Simulation summary

Task: estimate the r²SCAN+rVV10 result for HgAu2Cl8 (C2/c).
Answer: quadrupole coupling size (Au) 42.5 MHz and highest NQR line (Au) 24.0 MHz

Q: What does r²SCAN give for La2Rh3IrGe4 (P-4m2)?
A: The quadrupole coupling size (Ir) is 106 MHz and the highest NQR line (Ir) is 53.0 MHz.

Task: estimate the r²SCAN result for SrIrAl11 (C2/m).
Answer: quadrupole coupling size (Ir) 49.0 MHz and highest NQR line (Ir) 24.5 MHz

Q: What does r²SCAN give for MgAuZn (Cmcm)?
A: The quadrupole coupling size (Au) is 85.7 MHz and the highest NQR line (Au) is 48.5 MHz.

Task: estimate the r²SCAN+rVV10 result for BaIrB (P4/nmm).
Answer: quadrupole coupling size (Ir) 682 MHz and highest NQR line (Ir) 341 MHz

Q: What does r²SCAN give for SrIr3Ge7 (R-3c)?
A: The quadrupole coupling size (Ir) is 137 MHz and the highest NQR line (Ir) is 73.3 MHz.

Q: What does r²SCAN give for La2Pd4AuGe3 (P-4m2)?
A: The quadrupole coupling size (Au) is 196 MHz and the highest NQR line (Au) is 98.2 MHz.

Task: estimate the r²SCAN result for LaIrAuGe2 (P4/nmm).
Answer: quadrupole coupling size (Ir) 30.9 MHz, highest NQR line (Ir) 15.4 MHz, field gradient Vzz (Au) -5.54 ×10²¹ V/m², field gradient's asymmetry (Au) 0.00, quadrupole coupling size (Au) 73.2 MHz and highest NQR line (Au) 36.6 MHz

Task: estimate the r²SCAN+rVV10 result for RbHgRhCl6 (P312).
Answer: quadrupole coupling size (Hg) 82.1 MHz and highest NQR line (Hg) 41.0 MHz

Q: What does r²SCAN give for Ba2AuGa3Sn4 (P-4m2)?
A: The quadrupole coupling size (Au) is 87.5 MHz and the highest NQR line (Au) is 43.8 MHz.

Q: What does r²SCAN give for TiTa2Au (P4mm)?
A: The quadrupole coupling size (Au) is 291 MHz and the highest NQR line (Au) is 146 MHz.

Task: estimate the r²SCAN result for BaSrCa2Au (P4/mmm).
Answer: quadrupole coupling size (Sr) 69.2 MHz, highest NQR line (Sr) 11.5 MHz, field gradient Vzz (Ca) -4.32 ×10²¹ V/m², field gradient's asymmetry (Ca) 0.01, quadrupole coupling size (Ca) 4.26 MHz and highest NQR line (Ca) 0.914 MHz

Task: estimate the r²SCAN result for Ca2Pt4Zn3Ga (P-4m2).
Answer: quadrupole coupling size (Ga) 0.312 MHz and highest NQR line (Ga) 0.156 MHz

Task: estimate the r²SCAN+U result for BaHgNiF6 (P-31c).
Answer: quadrupole coupling size (Hg) 108 MHz, highest NQR line (Hg) 53.8 MHz, field gradient Vzz (Ni) -0.016 ×10²¹ V/m², quadrupole coupling size (Ni) 0.063 MHz and highest NQR line (Ni) 0.031 MHz

Task: estimate the r²SCAN result for Ca8PdAu2 (C2/m).
Answer: quadrupole coupling size (Au) 40.5 MHz and highest NQR line (Au) 20.4 MHz

Q: What does r²SCAN+rVV10 give for C12H10Cl2HgN2O4 (P-1)?
A: The quadrupole coupling size (Hg) is 92.5 MHz and the highest NQR line (Hg) is 50.4 MHz.

Q: What does r²SCAN give for Hf3Ru2Au (P4/mmm)?
A: The quadrupole coupling size (Au) is 19.0 MHz and the highest NQR line (Au) is 9.51 MHz.

Q: What does r²SCAN+rVV10 give for Ba4AuBi2As2 (C2/m)?
A: The quadrupole coupling size (Au) is 845 MHz and the highest NQR line (Au) is 423 MHz.

Q: What does r²SCAN give for Sc4Co3Au (P4/mmm)?
A: The quadrupole coupling size (Au) is 13.8 MHz and the highest NQR line (Au) is 6.88 MHz.

Task: estimate the r²SCAN result for Ba5In2Ga (Pbam).
Answer: quadrupole coupling size (Ga) 16.6 MHz and highest NQR line (Ga) 8.86 MHz

Task: estimate the r²SCAN result for La2Pd4AuAs3 (P-4m2).
Answer: quadrupole coupling size (Au) 174 MHz and highest NQR line (Au) 87.1 MHz

Task: estimate the r²SCAN result for VRhPdAu (P4mm).
Answer: quadrupole coupling size (Au) 61.6 MHz and highest NQR line (Au) 30.8 MHz

Q: What does r²SCAN give for CaIr3Sn7 (R-3c)?
A: The quadrupole coupling size (Ir) is 165 MHz and the highest NQR line (Ir) is 89.5 MHz.

Q: What does r²SCAN give for Ca2Co3Ir2B4 (Fmmm)?
A: The quadrupole coupling size (Ir) is 462 MHz and the highest NQR line (Ir) is 232 MHz.

Task: estimate the r²SCAN result for LaIr2O6 (P-31m).
Answer: quadrupole coupling size (Ir) 106 MHz and highest NQR line (Ir) 52.8 MHz

Q: What does r²SCAN give for Sr2Au2Al (C2/c)?
A: The quadrupole coupling size (Au) is 344 MHz and the highest NQR line (Au) is 173 MHz.

Q: What does r²SCAN give for BaAu4In3 (P4/mmm)?
A: The quadrupole coupling size (Au) is 63.0 MHz and the highest NQR line (Au) is 34.7 MHz.

Q: What does r²SCAN give for CaAu2Al2 (I4/mmm)?
A: The quadrupole coupling size (Au) is 76.3 MHz and the highest NQR line (Au) is 38.1 MHz.

Q: What does r²SCAN give for BaAu2Ga5 (C2/m)?
A: The quadrupole coupling size (Au) is 107 MHz and the highest NQR line (Au) is 53.4 MHz.

Q: What does r²SCAN give for ScIrAl5 (P4/mmm)?
A: The quadrupole coupling size (Ir) is 162 MHz and the highest NQR line (Ir) is 80.9 MHz.

Q: What does r²SCAN give for Ba2Pt3IrO12 (C2/m)?
A: The quadrupole coupling size (Ir) is 669 MHz and the highest NQR line (Ir) is 341 MHz.

Task: estimate the r²SCAN result for SrAu(SeO3)2 (C2/c).
Answer: quadrupole coupling size (Au) 290 MHz and highest NQR line (Au) 149 MHz